Formula	Space group	Theory	Remark	Result
IrPd5	Cmmm	r2SCAN	-	N(E_F) including spin-orbit coupling 1.48 per eV per atom
NiAlAs	F-43m	r2SCAN	-	real part of the dielectric function at 633 nm 13; absorptive part ε_2 of the complex permittivity for 633 nm light 15
RbNp(PO4)2	C2/m	r²SCAN+U	-	occupation n_3p per P atom 1.0; centroid of the occupied P 3p PDOS (E_VBM = 0) -4.72 eV; occupation n_2p per O atom 4.9; centroid of the occupied O 2p PDOS (E_VBM = 0) -2.63 eV
UAsSe	P4/nmm	r2SCAN	-	ħω_p (intraband, unscreened) 3.88 eV; lowest bare plasma energy over all polarisations 0.38 eV; lowest bulk plasmon energy 17.72 eV; solar absorptance α_s (opaque) 52 %; luminous transmittance of a 10 nm thick film 60 %; spectral extent of optical hyperbolicity 0.36 eV
LaTe2S	Cmcm	r²SCAN+rVV10	-	Drude plasma energy ħΩ_p 6.48 eV; rms band velocity at the Fermi level 16.9 ×10⁵ m/s; interconnect figure of merit ρλ 19.8 ×10⁻¹⁶ Ω m²; smallest principal plasma frequency 0.23 eV; largest principal value of ω_p 7.95 eV; product of bulk resistivity and mean free path (ρ_0λ) along the optimal axis 13.1 ×10⁻¹⁶ Ω m²
In4B6O15	R3	r2SCAN	-	energy separation between the two highest valence bands 0.25 eV
EuAt2	P-3m1	r²SCAN+rVV10	-	modulus of the Eu atomic spin moment with SO coupling 6.93 μ_B
KErSe2	R-3m	r²SCAN+rVV10	4f levels left out	E_hull 0.0 meV/atom; theoretical density 5.43 g/cm^3
Y2In9Sn	P4/mmm	r2SCAN	-	interband part of Im ε(ω) at a photon energy of 0.5 eV 161; interband part of Im ε(ω) at a photon energy of 0.75 eV 84; interband part of Im ε(ω) at a photon energy of 1 eV 74; interband part of Im ε(ω) at a photon energy of 1.25 eV 64; interband part of Im ε(ω) at a photon energy of 1.5 eV 44; interband part of Im ε(ω) at a photon energy of 2 eV 24
Ca2TiIr3	P63/mmc	r2SCAN	metallic, and in good metals electrons carry most of the heat	Pugh ratio (K/G) 2.86; longitudinal acoustic velocity 4.47 km s⁻¹; shear wave velocity 2.18 km s⁻¹; average speed of sound 2.45 km s⁻¹; Θ_D 278 K; theoretical minimum κ_L 0.71 W m⁻¹ K⁻¹
CaAg6Ga2	P4/mmm	r2SCAN	metallic, and in good metals electrons carry most of the heat	Pugh ratio (K/G) 3.17; longitudinal acoustic velocity 3.77 km s⁻¹; shear wave velocity 1.78 km s⁻¹; average speed of sound 2.00 km s⁻¹; Θ_D 223 K; theoretical minimum κ_L 0.57 W m⁻¹ K⁻¹
Ba2HgS3	Pnma	r²SCAN+rVV10	-	energy separation between the two highest valence bands 0.00 eV